Calculations on the band of the symmetric Si-C stretch of CH3 bonded to Si (one mode per cell) at the reacting site after the step SiMe3(NMe2) → SiMe3* + NMe2* on p(2×2) asymmetric-dimer phase of bare Si(100) (computational cell 1.2 nm² in area) with rev-vdW-DF2 (remark: the product may have lower forms) yield a harmonic wavenumber of 603 cm-1.
Calculations on gaseous MoCp2⁺ (cation of: bis(cyclopentadienyl)molybdenum) with ωB97M-V//ωB97X-D3(BJ) yield a ground-state spin multiplicity of 4.
With G₀W₀@r2SCAN + r2SCAN relaxation energies, we obtain for B on the O site in HfZrO4 (hafnium zirconate) in P-1 (ordered alloy, Wyckoff position 2i with 1 Hf, 2 Zr and 1 O neighbors at an average distance of 2.20 Å) (remark: a charge may not be stable; the host's gap may be too narrow; not converged with the cell's size; not checked against measurements) a transition level above valence band (0/-1) of 4.53 eV.
Calculations on the reaction AlH2(Me-amd)* → AlH2* + Me-amd* on Al-terminated θ-CuAl2(001) (Me-amd: N,N'-dimethylacetamidinate) with r2SCAN+rVV10//rev-vdW-DF2 (remark: the same calculation in rev-vdW-DF2 missed its lab check; DFT didn't follow the whole path) yield an activation barrier from the adsorbed reactant of 1.03 eV and an energy of the transition state relative to the gas-phase reactant of -1.55 eV.
Calculations on Pt(CH2CHCH)(ads) on PtSi(011) (b < a < c setting) with outermost Si layer with optB88-vdW//rev-vdW-DF2 (remark: the same calculation in rev-vdW-DF2 missed its lab check) yield a formation energy (against Pt(s), CH4(g) and H2(g)) of 2.46 eV.
With optB88-vdW//rev-vdW-DF2, we obtain for WO2F2 (tungsten dioxydifluoride) in Cmcm (remark: not checked against measurements; has imaginary modes) a harmonic free energy of formation at 200 °C (from solid W and O2 gas at 1 bar and F2 gas at 1 bar) of -2.293 eV/atom, a harmonic free energy of formation at 300 °C (from solid W and O2 gas at 1 bar and F2 gas at 1 bar) of -2.227 eV/atom and a harmonic free energy of formation at 400 °C (from solid W and O2 gas at 1 bar and F2 gas at 1 bar) of -2.162 eV/atom.
With ωB97M-V/SMD//B3LYP-D4, we obtain for the wet-etch step in which aqueous F⁻ breaks the Ge-Si bond of the SiGe cluster model GeF3-SiH3 (3 additional explicit waters, etchant concentration 1 mol/L, associative mechanism, alternative to the lowest-energy path located) (remark: this method missed its lab check; rough, as a constrained structure stands in for a saddle; ωB97M-V's barriers for Ge and SiGe are far above those from measured etch rates) a Gibbs energy barrier at 25 °C (largest rise from the reactants or any minimum reached first) of 165.1 kJ/mol.
With r²SCAN, we obtain for Cu solute at the (10-11)[1-210] symmetrical tilt grain boundary in hcp Ru (replacing ruthenium 2.3 Å from the grain-boundary plane, one solute atom for every 0.66 nm²) (remark: this method missed its lab check) a segregation energy from a substitutional site in bulk Ru (negative if bound) of -0.19 eV.
Calculations on Ca on the Al site in α-aluminium oxide in R-3c (direction-averaged, q = -1, n_def = 1e20 cm⁻³, carrier-phonon scattering not included) with PBEsol (partly with r2SCAN force constants) + T-matrix and Boltzmann transport (remark: the same calculation in r2SCAN missed its lab check on dopants that give free carriers) yield a lattice thermal conductivity at 300 K (with only the defect's mass change) of 35.7 W/(m K).
With LAK + defect scattering theory, we obtain for Nb on the Ru site in RuAl (ruthenium monoaluminide) in Pm-3m (remark: not checked against measurements; may not be converged with the cell's size) a residual resistivity in the dilute limit of 6.54 μΩ cm per at.%.
Calculations on the vacancy–As complex (V(C)–As(Si)) in 4H-carborundum (lowest-energy structure taken separately for each charge) with DD-r2SCAN (remark: not checked against measurements) yield a lowest principal value of the elastic dipole (positive if it expands the crystal) (charge -1, Fermi level at the valence band top) of -16.6 eV, a middle principal value of the elastic dipole (positive if it expands the crystal) (charge -1, Fermi level at the valence band top) of 8.4 eV and a highest principal value of the elastic dipole (positive if it expands the crystal) (charge -1, Fermi level at the valence band top) of 13.9 eV.
With transition-state theory on r2SCAN+rVV10 (no better than guessing on published processes), we obtain for the initial uptake of tetrakis(dimethylamido)molybdenum with no inhibitor on bare Ru(0001) versus amorphous SiO2 with 4.1 OH per nm² (precursor at 10 Pa) (remark: this method missed its lab check on sticking probabilities; first steps on ideal surfaces, not a film's selectivity; one patch of a glass that a learned potential made; the slab has a lower form; this approach missed its lab check on selectivity; uptake on Ru(0001) may be too high; uptake on SiO2 may be too high) a log10 of the uptake rate on Ru(0001) over that on SiO2 (150 °C) of 0.0, a log10 of the uptake rate on Ru(0001) over that on SiO2 (250 °C) of 0.0 and a log10 of the uptake rate on Ru(0001) over that on SiO2 (350 °C) of 0.0.
Calculations on ZrCl4 adsorbed on a full inhibitor layer of butanethiol (bound by BuSH → C4H9S* + ½ H2; 5.6 per nm²), less one molecule per cell, on clean TiN (100) facet (1.78 nm² of surface per supercell) with optB88-vdW//r2SCAN+rVV10 (remark: not checked against measurements; its electronic state is in doubt; the reference layer relaxed to a lower form) yield a molecular adsorption energy (negative if bound) of -0.50 eV.
Calculations on Bi on the B site in hexagonal boron nitride (Δμi = 0 for all elements, relative to the elemental phases) with HSE (remark: not checked against measurements) yield a formation energy with Fermi level in mid gap of 7.96 eV, a most stable charge with Fermi level in mid gap of 0.00 e, a formation energy with Fermi level at valence band top (charge +1) of 7.61 eV, a formation energy with Fermi level at valence band top (charge 0) of 7.96 eV and a formation energy with Fermi level at valence band top (charge -2) of 17.61 eV.
With HSE06+rVV10 on r2SCAN+rVV10 geometries, we obtain for one Pd atom on free-standing pristine monolayer 1T-PtSe2 (remark: the same calculation in r2SCAN+rVV10 missed its lab check; may not be converged) an energy relative to the free atom (at the transition state for passing through) of 0.40 eV.
Calculations on the gas-phase dissociative electron attachment e⁻ + Ru(MeCp)H → RuH + MeCp⁻ with PBE0-D3(BJ)//ωB97X-D3(BJ) (remark: not checked against measurements) yield a thermochemical threshold energy at 0 K of 2.03 eV.
Calculations on bis(cyclopentadienyl)ruthenium adsorbed on a full inhibitor layer of bis(dimethylamino)dimethylsilane (bound by SiMe2(NMe2)2 + H* → SiC4H12N* + C2H7N; 0.7 per nm²) on methylated a-SiO2 (SiOCH model) with 2.8 Si-CH3 and 1.4 OH per nm² (1.45 nm² of surface per supercell) with optB88-vdW//r2SCAN+rVV10 (remark: not checked against measurements; one patch of a glass that a learned potential made; the slab may have a lower form) yield a molecular adsorption energy (negative if bound) of -0.81 eV.
With PBE0-D3(BJ)/SMD//B3LYP-D4 with no outer waters, we obtain for the aqueous ligand exchange [InCl(H2O)5]²⁺ + Cl⁻ → [InCl2(H2O)4]⁺ + H2O (remark: the same calculation in ωB97M-V/SMD missed its lab check; the method's mean absolute error on like measurements is 8.8 log units) a log10 of the binding constant at 25 °C of 13.0.
With r²SCAN, we obtain for a Ga atom (bonded to 4 O; 3.18 Å from the defect) at interstitial H (charge +1; as a hydroxyl; nearest metals Zn at 2.6 Å, Ga at 2.7 Å, In at 2.7 Å, Zn at 2.7 Å and Zn at 2.8 Å) in amorphous InGaZnO4 (cooled at 270 K/ps) (remark: such values missed their lab check; a learned potential made the glass) a quadrupole coupling C_Q of ⁷¹Ga of -6.6 MHz and a field-gradient asymmetry η of 0.69.
With r2SCAN+rVV10, we obtain for a free-standing (-101) film of 8 cation layers cut from monoclinic (P21/c) HfO2 (with 1 NH3 taken up on each face per 35 Å² cell) (remark: the same calculation in HSE06 missed its lab check; sensitive to the arrangement of H; the k-mesh can miss a band edge) an ionisation energy (from the bulk band edge, face with the higher vacuum level) of 6.39 eV and an ionisation energy (from the bulk band edge, face with the lower vacuum level) of 5.60 eV.
Calculations on an O atom (bonded to 1 In, 1 Ga and 1 Zn; to 1 In, 2 Ga and 1 Zn without the defect; 3.85 Å from the defect) at interstitial H (charge -1; as a hydroxyl; nearest metals Ga at 2.5 Å, Ga at 2.6 Å, Ga at 2.6 Å, In at 2.9 Å and In at 2.9 Å) in amorphous 2:3:1 indium-gallium-zinc oxide with HSE06 on r2SCAN geometries (remark: such values missed their lab check; a learned potential made the glass; it may ionize in a larger cell; metals trap two of the electrons, and in HSE06 such forms are almost never as stable as charge +1; the sign means little, as η is near 1) yield a quadrupole coupling C_Q of ¹⁷O of -5.25 MHz.
Calculations on the reaction SiOH* → OH* + Si* on Si-terminated tetragonal MoSi2(112) with r2SCAN+rVV10//rev-vdW-DF2 (remark: not checked against measurements; the surface itself rearranges) yield a reaction energy (each species adsorbed separately) of -0.49 eV.
With HSE06-D3(BJ)//r2SCAN+rVV10, we obtain for the reaction Sc* + 3 F* + CH4(g) → Sc vacancy + ScF2(CH3)(g) + HF(g) at a top Sc atom (originally bonded to 5 F) on ScF3(100) at its fivefold site (1.62 nm² cell) (remark: r2SCAN+rVV10 missed its lab check on which materials etch; the vacancy's form may be peculiar to r2SCAN+rVV10) an overall reaction energy per atom removed of 8.36 eV.
Calculations on an isolated pair of neutral Ir and Pt atoms (lowest electronic state found, relative to the separate atoms) with scalar-relativistic MP2 (remark: not checked against measurements; lacks spin-orbit coupling, which matters here) yield an interaction energy (1.1 Å apart) of 194.2 eV, an interaction energy (1.2 Å apart) of 119.1 eV, an interaction energy (1.3 Å apart) of 72.70 eV, an interaction energy (1.4 Å apart) of 43.65 eV and an interaction energy (1.5 Å apart) of 25.03 eV.